Task: estimate the r²SCAN+rVV10 result for melt-quenched amorphous Ge–As–Te–Se (25 at.% Ge, 17 at.% As, 14 at.% Te and 44 at.% Se) (remark: a learned potential made the glass; this method failed its lab check; its conductivities tend to be low).
Answer: Allen-Feldman thermal conductivity (600 K) 0.146 W/(m K)

Task: estimate the r²SCAN+rVV10 result for amorphous Hf81Al19 oxide (remark: a learned potential made the glass; this method failed its lab check; its conductivities tend to be low).
Answer: Allen-Feldman thermal conductivity (100 K) 0.402 W/(m K), Allen-Feldman thermal conductivity (150 K) 0.568 W/(m K), Allen-Feldman thermal conductivity (200 K) 0.699 W/(m K), Allen-Feldman thermal conductivity (250 K) 0.797 W/(m K), Allen-Feldman thermal conductivity (400 K) 0.959 W/(m K) and Allen-Feldman thermal conductivity (500 K) 1.01 W/(m K)

Task: estimate the r²SCAN+rVV10 result for amorphous H40Si30N20O10 at 2.102 g/cm³ (remark: a learned potential made the glass; this method failed its lab check; its conductivities tend to be low).
Answer: Allen-Feldman thermal conductivity (600 K) 0.766 W/(m K)

Q: What does r²SCAN+rVV10 give for melt-quenched amorphous silicon phosphorus aluminum oxide (P/(Si+P+Al) = 0.27, Al/(Si+P+Al) = 0.14) (remark: a learned potential made the glass; this method failed its lab check; its conductivities tend to be low)?
A: The Allen-Feldman thermal conductivity (100 K) is 0.433 W/(m K), the Allen-Feldman thermal conductivity (150 K) is 0.595 W/(m K), the Allen-Feldman thermal conductivity (200 K) is 0.709 W/(m K), the Allen-Feldman thermal conductivity (250 K) is 0.791 W/(m K), the Allen-Feldman thermal conductivity (400 K) is 0.942 W/(m K) and the Allen-Feldman thermal conductivity (500 K) is 0.998 W/(m K).

Task: estimate the r²SCAN+rVV10 result for melt-quenched amorphous zirconium hafnium barium scandium oxide (Hf/(Zr+Hf+Ba+Sc) = 0.21, Ba/(Zr+Hf+Ba+Sc) = 0.17, Sc/(Zr+Hf+Ba+Sc) = 0.07) (remark: a learned potential made the glass; this method failed its lab check; its conductivities tend to be low).
Answer: Allen-Feldman thermal conductivity (100 K) 0.385 W/(m K), Allen-Feldman thermal conductivity (150 K) 0.534 W/(m K), Allen-Feldman thermal conductivity (200 K) 0.642 W/(m K), Allen-Feldman thermal conductivity (250 K) 0.718 W/(m K), Allen-Feldman thermal conductivity (400 K) 0.837 W/(m K) and Allen-Feldman thermal conductivity (500 K) 0.872 W/(m K)

Task: estimate the r²SCAN+rVV10 result for melt-quenched amorphous SiN (atomic ratio Si:N = 68:32, density 2.447 g/cm³) (remark: a learned potential made the glass; this method failed its lab check; its conductivities tend to be low).
Answer: Allen-Feldman thermal conductivity (100 K) 0.426 W/(m K), Allen-Feldman thermal conductivity (150 K) 0.608 W/(m K), Allen-Feldman thermal conductivity (200 K) 0.723 W/(m K), Allen-Feldman thermal conductivity (250 K) 0.797 W/(m K), Allen-Feldman thermal conductivity (400 K) 0.905 W/(m K) and Allen-Feldman thermal conductivity (500 K) 0.936 W/(m K)

Task: estimate the r²SCAN+rVV10 result for melt-quenched amorphous aluminum hafnium oxide (Hf/(Al+Hf) = 0.18) (remark: a learned potential made the glass; this method failed its lab check; its conductivities tend to be low).
Answer: Allen-Feldman thermal conductivity (600 K) 1.49 W/(m K)

Q: What does r²SCAN+rVV10 give for melt-quenched amorphous SiC (atomic ratio Si:C = 66:34, density 2.531 g/cm³) (remark: a learned potential made the glass; this method failed its lab check; its conductivities tend to be low)?
A: The Allen-Feldman thermal conductivity (100 K) is 0.422 W/(m K), the Allen-Feldman thermal conductivity (150 K) is 0.620 W/(m K), the Allen-Feldman thermal conductivity (200 K) is 0.747 W/(m K), the Allen-Feldman thermal conductivity (250 K) is 0.828 W/(m K), the Allen-Feldman thermal conductivity (400 K) is 0.944 W/(m K) and the Allen-Feldman thermal conductivity (500 K) is 0.977 W/(m K).